SCAN predicts that a nanosheet of indium monotelluride has a valence band maximum below the vacuum level of 5.62 eV.
PBE gives a nanosheet of ordered SnS0.5Se0.25Te0.25 (remark: doubtful) a valence band maximum below the vacuum level of 4.31 eV.
PBE predicts that a nanosheet of manganese(II) iodide (uniaxial Δa/a0 = +2% at fixed transverse dimensions, with a the shortest lattice vector) has a valence band maximum below the vacuum level of 5.40 eV.
PBEsol predicts that a nanosheet of BaBi2Te4 has a valence band maximum below the vacuum level of 5.71 eV.
MS2 gives a sheet of P (+1.6% biaxial strain in its plane) a valence band maximum below the vacuum level of 5.40 eV.
PBEsol predicts that a nanosheet of ordered Sn0.5Ge0.5Bi2Te4 (remark: doubtful) has a valence band maximum below the vacuum level of 5.02 eV.
PBEsol predicts that a nanosheet of BiScTe3 (remark: doubtful) has a valence band maximum below the vacuum level of 4.53 eV.
SCAN predicts that a sheet of SnPS3 has a valence band maximum below the vacuum level of 6.04 eV.
optB86b-vdW gives a nanosheet of HfPt3Se8 a valence band maximum below the vacuum level of 5.37 eV.
r2SCAN gives a nanosheet of germanium telluride (+1% equibiaxial in-plane strain) a valence band maximum below the vacuum level of 4.48 eV.
PBEsol predicts that a nanosheet of tin selenide has a valence band maximum below the vacuum level of 4.17 eV.
r2SCAN predicts that a nanosheet of GeSb2Se4 (remark: doubtful) has a valence band maximum below the vacuum level of 5.81 eV.